Simulation summary

At the PBEsol level, Sc3GeTe2 (space group P-3m1) shows a mean atomic volume of 23.1 Å³ per atom.